Computed values

Mo6GaAl in Pm-3, Cd substituting for Ga, 1 in 4 by PBEsol -> electronic density of states near the Fermi level (within about 0.4 eV) 0.444 states/eV per atom
Mg3Sn in Cmmm by PBEsol -> electronic density of states near the Fermi level (within about 0.4 eV) 0.390 states/eV per atom, isotropic shear modulus μ (Hill approximation) 24.23 GPa, E_VRH 61.92 GPa, ω_max(Γ) of the simulation cell 258.3 cm⁻¹
niobium tungsten molybdenum selenide NbW2MoSe8 in Pmm2 by PBE -> electronic density of states near the Fermi level (within about 0.4 eV) 0.255 states/eV per atom
ordered Hf0.5Ti0.5C in R-3m, O on the C site (O_C), 1 in 14 by AM05 -> electronic density of states near the Fermi level (within about 0.4 eV) 0.173 states/eV per atom
SnGe2Sb2Te6 in Cm, neutral Sb interstitial (Sb_i), 33-atom cell by r²SCAN+rVV10 (remark: doubtful) -> electronic density of states near the Fermi level (within about 0.4 eV) 0.363 states/eV per atom
ordered PtSi0.25Ge0.75 in I4mm by LDA -> electronic density of states near the Fermi level (within about 0.4 eV) 0.202 states/eV per atom
Ge3C in R3m, neutral Ge vacancy (next to 1 C), 28-atom cell by GFN1-xTB (tight binding) -> electronic density of states near the Fermi level (within about 0.4 eV) 0.201 states/eV per atom
ScN (scandium mononitride) in Fm-3m, neutral N interstitial (N_i), 32-atom cell by WC (remark: doubtful) -> electronic density of states near the Fermi level (within about 0.4 eV) 0.141 states/eV per atom
ordered Zr0.5Ti0.5N in P-6m2, neutral interstitial O atom (O_i), 36-atom cell by PBEsol -> electronic density of states near the Fermi level (within about 0.4 eV) 0.284 states/eV per atom
NbWS3Se in P3m1, Ta on the W site (Ta_W), 1 in 4 by rev-vdW-DF2 (remark: doubtful) -> electronic density of states near the Fermi level (within about 0.4 eV) 0.500 states/eV per atom
ZrWCO in R3m by r²SCAN -> electronic density of states near the Fermi level (within about 0.4 eV) 0.316 states/eV per atom
WMoN2 in P3m1, Cl substituting for N (site 3 of 4), 1 in 16 by r²SCAN -> electronic density of states near the Fermi level (within about 0.4 eV) 0.416 states/eV per atom
gallium germanide Ga3Ge2 in R-3m, neutral vacancy on the Ga sublattice (V_Ga) (next to 6 Ga and 6 Ge), 35-atom cell by RPBE -> electronic density of states near the Fermi level (within about 0.4 eV) 0.422 states/eV per atom
fluorite-type LuH2 in Fm-3m, Ta substituting for Lu, 1 in 8 by PBEsol -> electronic density of states near the Fermi level (within about 0.4 eV) 0.202 states/eV per atom
ZrTi4N5 in R-3m by LDA -> electronic density of states near the Fermi level (within about 0.4 eV) 0.396 states/eV per atom
Hf3ZrTi2N6 in P-1, neutral N vacancy (next to 3 Hf, 1 Ti and 2 Zr), 24-atom cell by PBEsol -> electronic density of states near the Fermi level (within about 0.4 eV) 0.372 states/eV per atom
Hg2STe in R3m by r²SCAN -> electronic density of states near the Fermi level (within about 0.4 eV) 0.086 states/eV per atom
hafnium tantalum carbide HfTa2C3 in I4/mmm, Mn on the Hf site (Mn_Hf), 1 in 5 by PBEsol -> electronic density of states near the Fermi level (within about 0.4 eV) 0.332 states/eV per atom
Ga6N3P2As in P3m1, Mg on the Ga site (Mg_Ga) (site 1 of 6), 16.7% Mg by PBEsol -> electronic density of states near the Fermi level (within about 0.4 eV) 0.161 states/eV per atom
rhenium molybdenum oxide ReMoO6 in P4/nmm, Ta on the Re site (Ta_Re), 1 in 4 by r²SCAN+SOC -> electronic density of states near the Fermi level (within about 0.4 eV) 0.145 states/eV per atom
K-Mg-Ga compound K2Mg3Ga3 in R3m, neutral Mg-on-Ga antisite (Mg_Ga) (next to 4 Ga and 4 K), 32-atom cell by r²SCAN -> electronic density of states near the Fermi level (within about 0.4 eV) 0.262 states/eV per atom
Ru-Pt compound Ru3Pt in Imm2, neutral vacancy on the Ru sublattice (V_Ru) (next to 3 Pt and 9 Ru), 36-atom cell by PBEsol -> electronic density of states near the Fermi level (within about 0.4 eV) 1.082 states/eV per atom
NbSi3C4 in P3m1 by BLYP -> electronic density of states near the Fermi level (within about 0.4 eV) 0.304 states/eV per atom
Li-Hg compound LiHg3 in P6_3/mmc, neutral vacancy on the Hg sublattice (V_Hg), 24-atom cell by r²SCAN (remark: doubtful) -> electronic density of states near the Fermi level (within about 0.4 eV) 0.293 states/eV per atom
SbIn2Bi3 in P-6m2, Ge on the In site (Ge_In), 1 in 8 by PBE -> electronic density of states near the Fermi level (within about 0.4 eV) 0.577 states/eV per atom
InAlB2P4 in R3m, neutral In vacancy, 32-atom cell by PBE -> electronic density of states near the Fermi level (within about 0.4 eV) 0.156 states/eV per atom
zirconium titanium nitride ZrTiN in Cmmm by PBE -> electronic density of states near the Fermi level (within about 0.4 eV) 0.561 states/eV per atom
TiSiGe in F222 by r²SCAN -> electronic density of states near the Fermi level (within about 0.4 eV) 0.332 states/eV per atom
HfZrCN in P3m1, neutral vacancy on the N sublattice (V_N), 36-atom cell by PBEsol -> electronic density of states near the Fermi level (within about 0.4 eV) 0.306 states/eV per atom
Ru-Rh compound Ru3Rh in P-6m2, Au on the Ru site (Au_Ru) (next to 12 Ru), under -0.5% of biaxial strain in the (0001) plane, 16.7% Au by PBE -> electronic density of states near the Fermi level (within about 0.4 eV) 1.095 states/eV per atom
scandium titanium nitride Sc3TiN4 in Pm-3m by r²SCAN -> electronic density of states near the Fermi level (within about 0.4 eV) 0.168 states/eV per atom
Si13C3 in Pm, neutral Cu interstitial, 32-atom cell by r²SCAN -> electronic density of states near the Fermi level (within about 0.4 eV) 0.119 states/eV per atom